Calculated properties

formula  case  method  remark  mean phonon-defect scattering rate τ⁻¹ at 2 THz from the force-constant perturbation VK alone [ns⁻¹]  mean phonon-defect scattering rate τ⁻¹ at 3 THz from the force-constant perturbation VK alone [ns⁻¹]  mean phonon-defect scattering rate τ⁻¹ at 4 THz from the force-constant perturbation VK alone [ns⁻¹]  mean phonon-defect scattering rate τ⁻¹ at 6 THz from the force-constant perturbation VK alone [ns⁻¹]  mean phonon-defect scattering rate τ⁻¹ at 8 THz from the force-constant perturbation VK alone [ns⁻¹]  mean phonon-defect scattering rate τ⁻¹ at 12 THz from the force-constant perturbation VK alone [ns⁻¹]
3C-carborundum  bromine substitutional on carbon, net charge +3 per defect, number density 1 x 10^20/cm^3, scattering by free charge carriers excluded  PBEsol (partly with r2SCAN force constants) + T-matrix and Boltzmann transport  the same calculation in r2SCAN missed its lab check on dopants that give free carriers; the defect's scattering is probably a little low; from a small supercell, whose images affect the defect strongly  0.13  0.74  3.0  54  150  81